Computed values

When W3NiP2 in #11 is calculated with r²SCAN, the density is 13.91 g/cm³, the energy above competing phases is 219 meV/atom, the cohesive energy is 6.01 eV/atom and the states at Fermi level is 0.58 per eV per atom.
We ran r2SCAN+rVV10 on Cs2CaOsH6 in #225 and found that its density is 5.60 g/cm³, its energy above competing phases is 258 meV/atom and its cohesive energy is 2.87 eV/atom.
When BaI4 in #12 is calculated with r2SCAN+rVV10, the density is 4.55 g/cm³ and the cohesive energy is 2.82 eV/atom.
When BaC2O2N2 in R-3c is calculated with r2SCAN+rVV10, the density is 3.82 g/cm³, the energy above competing phases is -22 meV/atom and the cohesive energy is 6.11 eV/atom.
We ran r2SCAN+rVV10 on NbC2O4 in #8 and found that its density is 2.94 g/cm³, its energy above competing phases is 283 meV/atom and its cohesive energy is 6.43 eV/atom.
We ran r²SCAN on Y3Co in #62 and found that its density is 5.12 g/cm³, its energy above competing phases is 28 meV/atom, its cohesive energy is 4.30 eV/atom and its states at Fermi level is 0.98 per eV per atom.
We ran r2SCAN+rVV10 on SnAs2Te3I2 in R-3m and found that its density is 5.81 g/cm³, its energy above competing phases is 41 meV/atom and its cohesive energy is 2.66 eV/atom.
We ran r²SCAN on DyGa2 in #191 and found that its density is 8.10 g/cm³, its energy above competing phases is -75 meV/atom and its states at Fermi level is 0.35 per eV per atom.